| Formula | Space group | Case | Method | Remark | Result |
|---|---|---|---|---|---|
| complexation equilibrium [Co(H2O)6]²⁺ + F⁻ ⇌ [CoF(H2O)5]⁺ + H2O in water | - | - | r2SCAN-D4/SMD//B3LYP-D4 with no outer waters | the same calculation in ωB97M-V/SMD missed its lab check; the method's mean absolute error on like measurements is 8.8 log units | base-10 logarithm of the binding constant K at 25 °C 14.8 |
| α-cristobalite SiO2(101) with 2.4 OSiMe3 and 2.4 OH per nm² | - | reacted Sn(NMe2)4 (split into C4H12N2Sn (with no bond to the surface), C2H6N (on Si) and C3H9N (with CH3 from the slab, with no bond to the surface)), coverage 0.61 per nm² | r2SCAN on r2SCAN+rVV10 geometries | one of several forms of this termination; other products may be lower | vacuum level with the adsorbate relative to that of the adsorbate-free surface -0.21 eV |
| WCl5 on unpassivated, bare Cu(111) | - | adsorbed without dissociation, 1.14/nm² | rev-vdW-DF2 | - | shortest W-Cu bond length between adsorbate and surface 2.56 Å |
| TaRhSi | Pnma | r2SCAN structure, axes b < a < c | GGA-PBEsol | - | Fermi velocity averaged over the Fermi surface 3.13 ×10⁵ m/s |
| β-phase Si3N4 (0001) surface with areal densities of 6.0 NH2/nm² and 6.0 NH/nm² | - | band of the bend of NH bonded to two Si (mixed with the wag of NH2 bonded to Si; the lower in wavenumber of 2 such; 9 modes per cell), cell area 1.5 nm² | r2SCAN+rVV10 | such values missed their lab check in r2SCAN+rVV10 | lowest harmonic normal-mode frequency within the band 771 cm⁻¹; highest harmonic normal-mode frequency within the band 790 cm⁻¹ |
| gas-phase reaction GaCl(NH2)2 → GaCl(NH2) + NH2 | - | - | ωB97M-V//PBE0-D3(BJ) | not checked against measurements | bond dissociation enthalpy, ΔH_298 368.6 kJ/mol; free energy change ΔG for the reaction at 298 K, 1 bar 320 kJ/mol; free energy change ΔG for the reaction at 500 K, 1 bar 287 kJ/mol; free energy change ΔG for the reaction at 700 K, 1 bar 255 kJ/mol |
| gas-phase reaction Ir(EtCp)(cod) → Ir(cyclo[C(CH2)CHCHCHCH])(cod) + CH3 | - | cod: 1,5-cyclooctadiene | r2SCAN+rVV10//PBE0-D3(BJ) | not checked against measurements | reaction enthalpy at 298 K 297.4 kJ/mol |
| interstitial C impurity at the (1 -4 0)/(-10 -2 7) asymmetric Σ51 boundary, 48.9°, in bcc Mo | - | site no. 1 of 123 in order of increasing energy from a machine-learning potential, 0.81 solutes per nm² | r²SCAN | - | minimum C-Mo distance 2.10 Å; carbon solute charge by Bader partitioning -1.54 e; V_Vor of solute C 10.3 Å³ |
| isolated neutral B–V diatomic system | - | lowest state identified, spin-unrestricted SCF | scalar-relativistic LDA | unlike r2SCAN's | net number of unpaired electrons at 1.3 Å 0.00 |
| otherwise chlorine-covered silicon (001)-(2×1) surface | - | reaction SbCl3(g) → SbCl2* + Cl* (dissociative adsorption) at the two atoms of one dimer (bare Si and bare Si), 2.36 nm² surface cell | r2SCAN+rVV10 | this method missed its lab check on barriers; no saddle was found; the barrier from the intact adsorbed state is unknown | Ea (relative to the path's starting point) 0.00 eV |
| one F atom replacing one O atom in amorphous In-Ga oxide (In:Ga atomic ratio 3:1) | - | O site with d(O–Ga) = 1.97 Å and d(O–In) = 2.12, 2.19, 2.32 Å in the defect-free cell, εF at CBM, μ = ½E(F2) and ½E(O2) | DD-PBE0 | a learned potential made the glass; not checked against measurements; one site in one model | defect formation energy E^f[X^q] for q = +1 -1.29 eV; defect formation energy E^f[X^q] for q = -1 0.52 eV |
| the reaction Ti(Cp)* → Ti(cyclo[CCHCHCHCH])* + H* on Si-terminated C54-TiSi2(111) | - | - | harmonic transition-state theory on optB88-vdW//rev-vdW-DF2 | the same calculation in rev-vdW-DF2 missed its lab check on barriers; the barrier may be too low, as DFT didn't follow the whole path | decadic logarithm of the forward rate coefficient in s⁻¹ at 200 °C -6.8; decadic logarithm of the forward rate coefficient in s⁻¹ at 300 °C -3.4; decadic logarithm of the forward rate coefficient in s⁻¹ at 400 °C -1.1; common logarithm of the rate constant of the back reaction in s⁻¹ per site, at 300 °C and unit coverages 1.7 |